a parallel bilayer of MoSi2N4 in AbBcBbA BcCaCcB stacking, under a vertical pressure of 8 GPa, sites lettered from the bottom, anions in capitals / rev-vdW-DF2 with spin-orbit coupling (remark: not checked against measurements) / calculated band gap: 1.25 eV
Si/C co-substituted wurtzite Al0.75Sc0.25N (8.33% of cation sites Si, 8.33% of anion sites C), zero stress, one Al32Sc12Si4C4N44 special quasirandom structure (SQS) / HSE06 on r2SCAN+rVV10 geometries (remark: this method missed its lab check) / calculated band gap (counting any defect levels): 3.61 eV
layered hexagonal (held flat) AlN with Zn on 8.33% of the cation sites and Hf on 8.33% of the cation sites, clamped to the wurtzite phase's (0001) plane at -1% biaxial strain, one quasi-random Al40Zn4Hf4N48 cell / HSE06 on r2SCAN+rVV10 geometries (remark: this method missed its lab check) / calculated band gap (counting any defect levels): 3.26 eV
HfO2:Ho (Pca2₁, 12.5% cation-site substitution, 3.12% of O sites vacant for charge balance), fully relaxed, one Hf28Ho4O62 SQS, lowest unconstrained polarization switching pathway found for 32 f.u. / HSE06 on r2SCAN+rVV10 geometries (remark: 4f levels left out) / calculated band gap (at the transition state): 5.63 eV
Mg:Hf0.5Zr0.5O2 in the antipolar Pbca phase, 6.25 cation% Mg, with compensating V_O on 3.12% of O sites, film constrained in plane to the (111) net of the polar phase, biaxially strained by 0%, own lowest-energy orientation, alloy modeled by one Hf15Zr15Mg2O62 SQS / r2SCAN+rVV10 (remark: not checked against measurements) / calculated band gap (counting any defect levels): 4.24 eV
Gd:HfO2 in the antipolar Pbca phase, 6.25 cation% Gd, with compensating V_O on 1.56% of O sites, film constrained in plane to the (001) net of the polar phase, biaxially strained by +2%, own lowest-energy orientation, alloy modeled by one Hf30Gd2O63 SQS / HSE06 on r2SCAN+rVV10 geometries (remark: not checked against measurements; 4f levels left out) / calculated band gap (counting any defect levels): 5.52 eV
parallel bilayer of CdI2-type ZnI2 in AbC AbC stacking, stacking order: bottom → top, anions: uppercase / HSE06 on r2SCAN+rVV10 geometries (remark: not checked against measurements) / calculated band gap: 2.91 eV
antipolar orthorhombic Pbca Hf0.5Zr0.5O2, film constrained in plane to the (011) net of the polar phase, biaxially strained by +3%, own lowest-energy orientation, alloy modeled by one Hf16Zr16O64 SQS / HSE06 on r2SCAN+rVV10 geometries (remark: not checked against measurements) / calculated band gap: 5.48 eV
monolayer PbGeSSe in the SnS structure (Ge, S above, Pb, Se below), relaxed from a polar initial structure / PBEsol (remark: not checked against measurements) / calculated band gap: 0.98 eV
layered hexagonal ZnO, held flat, with Hf substituted on 2.08% of cation sites and 2.08% of cation sites left vacant for charge compensation, zero stress, one Zn46HfO48 special quasirandom structure (SQS) / HSE06 on r2SCAN+rVV10 geometries (remark: this method missed its lab check) / calculated band gap (counting any defect levels): 2.84 eV
tetragonal (P42/nmc) Hf0.5Zr0.5O2 with Li on 6.25% of the cation sites and compensating vacancies on 4.69% of the O sites, stress-free, one quasi-random Hf15Zr15Li2O61 cell / PBEsol (remark: not checked against measurements; the tetragonal cell is distorted, and is tetragonal only on average; nearer to cubic than to tetragonal) / calculated band gap (counting any defect levels): 3.92 eV
polar orthorhombic (Pca21) HfO2 with Y on 6.25% of the cation sites and compensating vacancies on 1.56% of the O sites, (001) film at -1% biaxial strain, one quasi-random Hf30Y2O63 cell, uniform polarization reversal with oxygen crossing the cation planes, through Pbcm / HSE06 on r2SCAN+rVV10 geometries / calculated band gap (at the transition state): 4.87 eV
wurtzite AlN with B on 8.33% of the cation sites and La on 8.33% of the cation sites, stress-free, one quasi-random Al40B4La4N48 cell / HSE06 on r2SCAN+rVV10 geometries (remark: this method missed its lab check) / calculated band gap (counting any defect levels): 3.76 eV
Al/W co-doped orthorhombic Pbcn HfO2 with 12.5% Al and 6.25% W on the cation sites, zero stress, one Hf26Al4W2O64 special quasirandom structure (SQS) / HSE06 on r2SCAN+rVV10 geometries (remark: not checked against measurements) / calculated band gap (counting any defect levels): 3.96 eV
t-phase Hf0.5Zr0.5O2 (P42/nmc) with 3.12% Sr (cation-site basis) and 1.56% compensating O vacancies (O-site basis), film constrained in plane to the (001) net of the polar phase, biaxially strained by -1%, own lowest-energy orientation, alloy modeled by one Zr16Hf15SrO63 SQS / PBEsol (remark: not checked against measurements) / calculated band gap (counting any defect levels): 4.02 eV
perovskite CaTiO3/CaHfO3 (001) superlattice, layer thicknesses of 1 and 1 cation planes, stress-free P21 structure / r2SCAN+rVV10 (remark: not checked against measurements) / calculated band gap: 3.00 eV